{"formula": "MgScTi3V3N8", "sg": "R-3m", "xc": "r2SCAN", "density [g/cm³]": 5.20, "energy above competing phases [meV/atom]": 59, "cohesive energy [eV/atom]": 6.11, "states at Fermi level [per eV per atom]": 0.25}